When a Br atom (bonded to Si of the surface; accepting an H bond from O) of reacted HfBr4 (split into Br3Hf (on O and Si) and Br (on Si)) on dehydrated amorphous SiO<sub>2</sub> with strained, exposed Si sites and 1.4 free OH/nm² (adsorption density 0.69 nm⁻²) is calculated with r²SCAN ΔSCF on r²SCAN+rVV10 geometries (remark: not checked against measurements; one small patch, and a learned potential made the glass; the surface is metastable, as it has a lower form; other products may be lower), the Br 3d5/2 core-level shift (CLS) from the line of Br bound to Hf in gas-phase HfBr<sub>4</sub> is -0.29 eV, the initial-state part of BE(Br 3d5/2) − BE(3d5/2 of Hf-bonded Br in HfBr<sub>4</sub> gas) is -0.02 eV and the screening term in ΔE<sub>B</sub>(Br 3d5/2) relative to Hf-bound Br in HfBr<sub>4</sub>(g) is -0.27 eV.
We ran PBEsol ΔSCF on r²SCAN+rVV10 geometries on a Br atom (in Br3Hf; bonded to Hf, and to Hf of the surface; Br-Hf 2.75 Å, Br-surface Hf 2.88 Å) of the adsorbed product of the step O-H* + HfBr4 → O-HfBr3* + HBr on (-111)-oriented monoclinic HfO<sub>2</sub> after surface hydroxylation (2.3 × 10¹⁴ terminal and 2.3 × 10¹⁴ bridging OH groups/cm²) (adsorption density 0.76 nm⁻²) (remark: not checked against measurements; the product may have lower forms) and found that its Br 3d5/2 core-level shift (CLS) from the line of Br bound to Hf in gas-phase HfBr<sub>4</sub> is -2.43 eV.